DFT results

Q: What does OFR2 give for ZnCoMn$_{2}$ (F-43m)?
A: The magnetization M is 1.7 Bohr magnetons per atom.

Q: What does HSE06 give for the Pd$_{4}$Mn (001) surface (I4/m) (5.9 Å thick film) (remark: not the ground state)?
A: The magnetization M is 1.0 Bohr magnetons per atom.

Q: What does vdW-DF give for the ZnRhFeTa (110) surface (F-43m) (4.2 Å thick film)?
A: The magnetization M is 0.3 Bohr magnetons per atom.

Task: estimate the HSE06 result for the Pd$_{10}$Mn (100) surface (C2/m) (13.4 Å thick film).
Answer: magnetization M 0.7 Bohr magnetons per atom

Task: estimate the BEEF-vdW result for the GaIrRuCr (110) surface (F-43m) (10.5 Å thick film) (remark: not the ground state).
Answer: magnetization M 0.5 Bohr magnetons per atom

Q: What does r2SCAN give for the MnAuCs$_{2}$Br$_{6}$ (100) surface (I4/mmm) (3.9 Å thick film)?
A: The magnetization M is 0.4 Bohr magnetons per atom.

Q: What does PBEsol give for V$_{2}$Ba$_{4}$Se$_{5}$S$_{3}$ (P1)?
A: The magnetization M is 0.1 Bohr magnetons per atom.

Q: What does PBEsol give for the D03 Fe$_{3}$Ge (110) surface (8.0 Å thick film)?
A: The magnetization M is 1.5 Bohr magnetons per atom.